First-principles data

With PBEsol, we obtain for a single Cu adatom on Cu(100) with the in-plane lattice expanded by 1.5% in both directions (remark: not checked against measurements) a lowest-barrier direction's hop activation energy of 0.666 eV and an exchange diffusion barrier with a surface atom of 0.756 eV.
Calculations on a single copper adatom on a bare RuAl(110) surface with rev-vdW-DF2 (remark: the same calculation in r2SCAN+rVV10 missed its lab check on barriers) yield a lowest-barrier direction's hop activation energy of 0.353 eV.
Calculations on a single Mo adatom on 1 ML pseudomorphic Cu/Ru(0001) with RPBE (remark: not checked against measurements; the adatom is metastable, as it's lower once it enters or rearranges the surface; it may sink or react before it hops; it's partly embedded in the top layer; the added element's arrangement is assumed) yield a lowest-barrier direction's hop activation energy of 0.762 eV.
Calculations on a single rhodium adatom on a bare GaAs(110) surface with rev-vdW-DF2 (remark: the same calculation in r2SCAN+rVV10 missed its lab check on barriers; it lies within the top layers, so is no ordinary adatom) yield a lowest-barrier direction's hop activation energy of 0.863 eV and an Ed (hopping, second easiest direction) of 1.760 eV.
With HSE06//r2SCAN+rVV10, we obtain for an isolated Cr adatom on single-layer MoS2 (remark: the same calculation in r2SCAN+rVV10 missed its lab check on barriers) a lowest-barrier direction's hop activation energy of 0.178 eV.
With PBEsol, we obtain for isolated W(ads) on biaxially strained Mo(110) (ε = −1.5%, compressive) (remark: not checked against measurements) a lowest-barrier direction's hop activation energy of 0.702 eV.
Calculations on a single Mo adatom on the Pd(100) surface with PBEsol (remark: the same calculation in r2SCAN+rVV10 missed its lab check on barriers; the adatom is metastable, as it's lower once it enters or rearranges the surface; functionals disagree on its spin) yield a lowest-barrier direction's hop activation energy of 1.859 eV and an exchange diffusion barrier with a surface atom of 0.160 eV.
With r2SCAN+rVV10, we obtain for an isolated F atom on bare Si(100) with tilted surface dimers in p(2×2) order (remark: this method missed its lab check on barriers; may depend on the cell and k-mesh) a lowest-barrier direction's hop activation energy of 1.905 eV.
With r2SCAN+rVV10, we obtain for a single Ru adatom on bare CoSi2(111), ending in a Si-Co-Si trilayer (remark: this method missed its lab check on barriers; functionals disagree on its spin) a lowest-barrier direction's hop activation energy of 2.267 eV.
With PBEsol, we obtain for a single Ag adatom on the Ta(110) surface (remark: the same calculation in r2SCAN+rVV10 missed its lab check on barriers) a lowest-barrier direction's hop activation energy of 0.297 eV.
With r2SCAN+rVV10, we obtain for a single Ru adatom on Rh(111) under 1.5% of biaxial compression (remark: not checked against measurements; the slab's magnetism may be an artefact) a lowest-barrier direction's hop activation energy of 0.136 eV.
Calculations on a single P adatom on bare InP(110) with rev-vdW-DF2 (remark: the same calculation in r2SCAN+rVV10 missed its lab check on barriers) yield a lowest-barrier direction's hop activation energy of 0.524 eV and an Ed (hopping, second easiest direction) of 0.867 eV.
With RPBE, we obtain for an isolated B adatom on clean Ta-terminated θ-TaN(0001) (remark: the same calculation in r2SCAN+rVV10 missed its lab check on barriers) a lowest-barrier direction's hop activation energy of 0.663 eV.
With PBEsol, we obtain for Ir(110) with a single Ir adatom (remark: the same calculation in r2SCAN+rVV10 missed its lab check on barriers) a lowest-barrier direction's hop activation energy of 1.075 eV, an Ed (hopping, second easiest direction) of 1.707 eV and an exchange diffusion barrier with a surface atom of 1.060 eV.
Calculations on Mo/β-Mo2N(001) (single adatom, clean surface) with RPBE (remark: the same calculation in r2SCAN+rVV10 missed its lab check on barriers; the adatom is metastable, as it's lower once it enters or rearranges the surface) yield a lowest-barrier direction's hop activation energy of 0.596 eV.
With RPBE, we obtain for a lone W adatom on a double pseudomorphic Mo layer supported on W(110) (remark: not checked against measurements; the added element's arrangement is assumed) a lowest-barrier direction's hop activation energy of 0.710 eV.
With PBEsol, we obtain for a single Ir adatom on the Ag(111) surface (remark: the same calculation in r2SCAN+rVV10 missed its lab check on barriers) a lowest-barrier direction's hop activation energy of 0.009 eV.
Calculations on Pt/β-Si3N4(0001) (single adatom, clean surface) with rev-vdW-DF2 (remark: the same calculation in r2SCAN+rVV10 missed its lab check on barriers; the surface is metastable, as it has a lower form) yield a lowest-barrier direction's hop activation energy of 2.208 eV.
With rev-vdW-DF2, we obtain for a single ruthenium adatom on a bare GaN(10-10) surface (remark: the same calculation in r2SCAN+rVV10 missed its lab check on barriers) a lowest-barrier direction's hop activation energy of 0.273 eV and an Ed (hopping, second easiest direction) of 1.302 eV.
Calculations on a single Cu adatom on 1 ML pseudomorphic Ag/Pt(111) with PBEsol (remark: not checked against measurements; the added element's arrangement is assumed) yield a lowest-barrier direction's hop activation energy of 0.087 eV.
Calculations on a single Au adatom on bare α-quartz SiO2(0001), closed by siloxane bridges with r2SCAN+rVV10 (remark: this method missed its lab check on barriers) yield a lowest-barrier direction's hop activation energy of 0.065 eV and an Ed (hopping, second easiest direction) of 0.065 eV.
Calculations on a single Ru adatom on monolayer 1T-HfS2 with PBEsol (remark: the same calculation in r2SCAN+rVV10 missed its lab check on barriers; assumes that the spin changes freely along the path) yield a lowest-barrier direction's hop activation energy of 1.091 eV.
Calculations on Nb(110) with a single Nb adatom with r2SCAN+rVV10 (remark: this method missed its lab check on barriers; functionals disagree on its spin) yield a lowest-barrier direction's hop activation energy of 0.296 eV.
Calculations on a single ruthenium adatom on bare TiN(111) ending in Ti with r2SCAN+rVV10 (remark: this method missed its lab check on barriers; the program warned about an electronic state; the slab's magnetism may be an artefact) yield a lowest-barrier direction's hop activation energy of 0.306 eV.